DFT results

Y8PdTe4Se3 in #166 by r2SCAN+rVV10 → yttrium 4d occupation number per atom 2.2, occupied Y 4d band centre relative to E_F -3.13 eV, palladium 4d occupation number per atom 9.1, occupied Pd 4d band centre relative to E_F -3.76 eV, tellurium 5s occupation number per atom 1.6, occupied Te 5s band centre relative to E_F -12.64 eV
PaCl5 in C2/c by r2SCAN+rVV10 → average QTAIM charge of Pa 2.66 e, average QTAIM charge of Cl -0.53 e
LaMgSnBi in #47 by r2SCAN+rVV10 → C44 26.3 GPa, C55 32.7 GPa, C66 29.6 GPa
BaIr2Cu in R3m by r2SCAN → modulus of rigidity 37.3 GPa, Young's modulus 99.1 GPa, Poisson's ratio ν 0.33, ρ 10.6 g/cm³, bulk modulus 87.1 GPa, universal anisotropy index A^U 9.6